According to GGA-PBEsol, Mg₄H₇F (Amm2, #38) (-0.5% axial strain in the [010] direction) has a wavenumber of the lowest-lying optical phonon at the Brillouin zone centre (negative if imaginary) of 126.1 cm^-1, an average high-frequency dielectric constant of 3.657 and a directionally averaged long-wavelength refractive index of 1.912.

According to PET-OMat-S (machine-learned potential), Mg₄SrBa (P6₃mc, #186) has a wavenumber of the lowest-lying optical phonon at the Brillouin zone centre (negative if imaginary) of 38.07 cm^-1.

According to GGA-PBEsol, w-AlN has a wavenumber of the lowest-lying optical phonon at the Brillouin zone centre (negative if imaginary) of 233.3 cm^-1.

At the PET-OMat-S (machine-learned potential) level, NiPtIr₂Si₄ (Pm, #6) shows a wavenumber of the lowest-lying optical phonon at the Brillouin zone centre (negative if imaginary) of 75.08 cm^-1.

According to MACE-MPA-0 (machine-learned potential), TaReMo2P4 (Pmm2) has a wavenumber of the lowest-lying optical phonon at the Brillouin zone centre (negative if imaginary) of 63.22 cm^-1.

According to r²SCAN, Ga₄PAsSb₂ (P3m1, #156) has a wavenumber of the lowest-lying optical phonon at the Brillouin zone centre (negative if imaginary) of 47.75 cm^-1.

At the GGA-PBEsol level, AlGaInSb₃ (P3m1, #156) (+1.2% axial strain in the [11-20] direction) shows a wavenumber of the lowest-lying optical phonon at the Brillouin zone centre (negative if imaginary) of 32.86 cm^-1.

According to GGA-PBEsol, ZnSnSSe (R3m, #160) has a wavenumber of the lowest-lying optical phonon at the Brillouin zone centre (negative if imaginary) of 32.80 cm^-1.

At the GGA-PBEsol level, SiGe (Pmma, #51) (under +3.6% shear between [010] and [100]) shows a wavenumber of the lowest-lying optical phonon at the Brillouin zone centre (negative if imaginary) of 92.28 cm^-1.

According to PET-OMat-S (machine-learned potential), A15 OsMo₃ (biaxial ε_∥ = -2.4%, (001) plane) has a wavenumber of the lowest-lying optical phonon at the Brillouin zone centre (negative if imaginary) of 103.8 cm^-1.

At the PET-OMat-S (machine-learned potential) level, Nb₄SbAsN₂ (Pc, #7) shows a wavenumber of the lowest-lying optical phonon at the Brillouin zone centre (negative if imaginary) of 63.15 cm^-1.

According to PET-OMat-S (machine-learned potential), TaSi₂CGe₂ (P3m1, #156) has a wavenumber of the lowest-lying optical phonon at the Brillouin zone centre (negative if imaginary) of -49.95 cm^-1.

According to GGA-PBEsol, Zn₅MgTe₆ (Pmm2, #25) has a wavenumber of the lowest-lying optical phonon at the Brillouin zone centre (negative if imaginary) of 33.81 cm^-1, an average high-frequency dielectric constant of 8.488 and a directionally averaged long-wavelength refractive index of 2.913.

At the PET-OMAD-S (machine-learned potential) level, TiPd2Zn (Fm-3m) shows a wavenumber of the lowest-lying optical phonon at the Brillouin zone centre (negative if imaginary) of 110.8 cm^-1.

According to GGA-PBE, Sn₃SiO₈ (Cmmm, #65) (+1% axial strain in the [001] direction) has a wavenumber of the lowest-lying optical phonon at the Brillouin zone centre (negative if imaginary) of 122.8 cm^-1.

At the MACE-MPA-0 (machine-learned potential) level, CaMgAsI (Pmm2) shows a wavenumber of the lowest-lying optical phonon at the Brillouin zone centre (negative if imaginary) of 32.54 cm^-1.